With r²SCAN, we obtain for FeRh3Sb8 (P2/m) a states at the Fermi level per eV per atom of its element (Fe 3d) of 0.40, a states at the Fermi level per eV per atom of its element (Rh 4d) of 0.21, a states at the Fermi level per eV per atom of its element (Sb 5s) of 0.017 and a states at the Fermi level per eV per atom of its element (Sb 5p) of 0.19. Calculations on Na$_2$Fe(SO$_4$)$_2$·4H$_2$O (P2$_1$/c) with r2SCAN+U yield an elastic constant (C46) of -1.5 GPa. Calculations on LaIrPF (P4/nmm) with r²SCAN yield a theoretical band gap of 0.00 eV. With r2SCAN+U, we obtain for ordered Ba$_{4.5}$Ca$_{1.5}$La$_2$Fe$_4$O$_{15}$ (P1) an energy above hull of 0.0 meV/atom and a density of 5.71 g/cm³. With r²SCAN, we obtain for La$_6$AuZn$_2$ (Fmmm) a states at the Fermi level of 0.83 per eV per atom. Calculations on YScPdGa (Amm2) with r²SCAN (remark: metallic, and in good metals electrons carry most of the heat) yield a bulk over shear modulus of 3.35, a longitudinal sound speed of 4.34 km/s, a transverse sound speed of 2.00 km/s, a mean sound speed of 2.26 km/s, a Debye temperature of 243 K and a minimum lattice thermal conductivity of 0.61 W/(m K). Calculations on TlCuPu2Se4 (Cmcm) with r2SCAN+rVV10 shifted to the HSE06 gap yield a theoretical onset above band gap of 0.02 eV, an onset of direct absorption at 10 per μm of 1.63 eV, a direct absorption at 589 nm of 16 per μm and an efficiency of an ideal solar cell 0.5 μm thick by direct absorption of 32.5 %. With r²SCAN, we obtain for Ba$_6$NiPd (P$\bar{3}$1c) a log moment slope with log volume of 0.58.